Computed values

InSiTe [R-3m]
functional: r²SCAN+rVV10 shifted to the HSE06 gap
refractive index at long wavelengths: 3.13
electronic permittivity: 9.79
refractive index at 589 nm: 3.72
birefringence at long wavelengths: 0.054
birefringence at 589 nm: 0.241
onset of direct absorption at 1 per μm: 2.04 eV

Ti₈K₂O₁₇ [C2/m]
functional: r²SCAN shifted to the HSE06 gap
refractive index at long wavelengths: 2.07
electronic permittivity: 4.30
refractive index at 589 nm: 2.14
birefringence at long wavelengths: 0.161
birefringence at 589 nm: 0.179
Abbe number: 23

(CH₃NH₃)₂NaRuCl₆ [C2/m]
functional: r²SCAN+rVV10 shifted to the HSE06 gap
refractive index at long wavelengths: 1.75
electronic permittivity: 3.06
refractive index at 589 nm: 1.81
birefringence at long wavelengths: 0.040
birefringence at 589 nm: 0.057
onset of direct absorption at 1 per μm: 2.24 eV

NdSrIO₆ [P3̄1c]
functional: r²SCAN shifted to the HSE06 gap
refractive index at long wavelengths: 1.80
electronic permittivity: 3.24
refractive index at 589 nm: 1.83
birefringence at long wavelengths: 0.088
birefringence at 589 nm: 0.092
Abbe number: 43

VNa₂F₅ [C2/c]
functional: r²SCAN+U shifted to the HSE06 gap
refractive index at long wavelengths: 1.42
electronic permittivity: 2.01
refractive index at 589 nm: 1.43
birefringence at long wavelengths: 0.044
birefringence at 589 nm: 0.046
Abbe number: 69

TcLi₃O₄ [Pmmn]
functional: r²SCAN shifted to the HSE06 gap
refractive index at long wavelengths: 2.10
electronic permittivity: 4.40
refractive index at 589 nm: 2.23
birefringence at long wavelengths: 0.315
birefringence at 589 nm: 0.530
Abbe number: 8.2

SrS2O6 [R3]
functional: r²SCAN+rVV10 shifted to the HSE06 gap
refractive index at long wavelengths: 1.55
electronic permittivity: 2.39
refractive index at 589 nm: 1.56
birefringence at long wavelengths: 0.019
birefringence at 589 nm: 0.016
Abbe number: 57

Tl₆Se₂S [C2/m]
functional: r²SCAN+rVV10 shifted to the HSE06 gap
refractive index at long wavelengths: 3.61
electronic permittivity: 13.0
refractive index at 589 nm: 4.76
birefringence at long wavelengths: 0.154
birefringence at 589 nm: 0.375
onset of direct absorption at 1 per μm: 1.32 eV

YAgKCl₅ [C2/c]
functional: r²SCAN+rVV10 shifted to the HSE06 gap
refractive index at long wavelengths: 1.72
electronic permittivity: 2.97
refractive index at 589 nm: 1.75
birefringence at long wavelengths: 0.032
birefringence at 589 nm: 0.036
Abbe number: 36

RbOsF6 [R-3]
functional: r²SCAN shifted to the HSE06 gap
refractive index at long wavelengths: 1.58
electronic permittivity: 2.51
refractive index at 589 nm: 1.60
birefringence at long wavelengths: 0.017
birefringence at 589 nm: 0.017
Abbe number: 41

RuCeRbH₆ [F4̄3m]
functional: r²SCAN shifted to the HSE06 gap
refractive index at long wavelengths: 2.06
electronic permittivity: 4.26
refractive index at 589 nm: 2.12
Abbe number: 24
onset of direct absorption at 1 per μm: 3.37 eV
computed onset above band gap: 0.18 eV

MnCaSrS₃ [Pnma]
functional: r²SCAN shifted to the HSE06 gap
refractive index at long wavelengths: 2.25
electronic permittivity: 5.06
refractive index at 589 nm: 2.36
birefringence at long wavelengths: 0.032
birefringence at 589 nm: 0.045
Abbe number: 15

KEuP4O12 [P21/c]
functional: r²SCAN shifted to the HSE06 gap
refractive index at long wavelengths: 1.57
electronic permittivity: 2.46
refractive index at 589 nm: 1.58
birefringence at long wavelengths: 0.023
birefringence at 589 nm: 0.028
Abbe number: 51

Cs2Ag2PdBr6 [C2/m]
functional: r²SCAN+rVV10 shifted to the HSE06 gap
refractive index at long wavelengths: 2.01
electronic permittivity: 4.04
refractive index at 589 nm: 2.14
birefringence at long wavelengths: 0.234
birefringence at 589 nm: 0.343
onset of direct absorption at 1 per μm: 2.70 eV

orthorhombic MnGeN₂
functional: r²SCAN shifted to the HSE06 gap
refractive index at long wavelengths: 2.36
electronic permittivity: 5.58
refractive index at 589 nm: 2.46
birefringence at long wavelengths: 0.023
birefringence at 589 nm: 0.031
Abbe number: 19

LiRbSbCl₆ [P312]
functional: r²SCAN+rVV10 shifted to the HSE06 gap
refractive index at long wavelengths: 1.84
electronic permittivity: 3.39
refractive index at 589 nm: 1.89
birefringence at long wavelengths: 0.016
birefringence at 589 nm: 0.076
onset of direct absorption at 1 per μm: 1.01 eV